First-principles data

Q: What does a collision-limit estimate on r2SCAN-D4//PBE0-D3(BJ) give for the gas-phase reaction GaMe(NMe2)2 → GaMe(NMe2) + NMe2 (remark: not checked against measurements)?
A: The upper-limit estimate of log10(k∞ / s⁻¹) at T = 400 °C is -2.2.

Task: estimate the result of a collision-limit estimate on CCSD(T)//PBE0-D3(BJ) for the gas-phase reaction Pd(PF3)4 → Pd(PF3)3 + PF3 (remark: not checked against measurements; at the collision or kT/h limit).
Answer: upper-limit estimate of log10(k∞ / s⁻¹) at T = 400 °C 13.1

Q: What does a collision-limit estimate on ωB97M(2)//PBE0-D3(BJ) give for the gas-phase reaction Cr(CO)5(CNMe) → Cr(CO)4(CNMe) + CO (CNMe: methyl isocyanide) (remark: not checked against measurements)?
A: The upper-limit estimate of log10(k∞ / s⁻¹) at T = 200 °C is -1.7, the upper-limit estimate of log10(k∞ / s⁻¹) at T = 300 °C is 1.9 and the upper-limit estimate of log10(k∞ / s⁻¹) at T = 400 °C is 4.4.

Q: What does a collision-limit estimate on ωB97M-V//PBE0-D3(BJ) give for the gas-phase reaction Rh(C5Me5)(CO)2 → Rh(CO)2 + C5Me5 (remark: not checked against measurements; unsure, as CCSD(T) disagrees)?
A: The upper-limit estimate of log10(k∞ / s⁻¹) at T = 200 °C is -18.9, the upper-limit estimate of log10(k∞ / s⁻¹) at T = 300 °C is -12.1 and the upper-limit estimate of log10(k∞ / s⁻¹) at T = 400 °C is -7.3.